Computed values

1. orthorhombic Ca2MgPd2 (Immm): r2SCAN E_form -0.7 eV per atom
2. monoclinic ordered Zn0.25Cd0.75S0.5Te0.5 (Cm): r2SCAN (remark: doubtful) direction-averaged optical dielectric constant 6.783, long-wavelength index of refraction (isotropic average) 2.604
3. tetragonal Ag2CdSnTe4 (I-42m): PBEsol bulk modulus B 45 GPa
4. Ta4TiC2N3 (P3m1): HSE06 calculated band-gap energy 0.0 eV
5. cubic Au5Sr (F-43m): r2SCAN a-axis lattice constant 7.896 Å, density ρ 14.47 g/cm3, mean distance to the closest neighbouring atom 2.944 Å
6. orthorhombic AuCdCsTe2 (Cmme): vdW-DF3-opt2 calculated smallest direct gap 1.734 eV
7. tetragonal Al3BP4 (P-4m2): MS0 cell volume per atom 18 A^3/atom
8. trigonal As8B2C8Hg (P-3m1): rVV10 lowest ω_opt(Γ) (< 0 if imaginary) -31.35 cm-1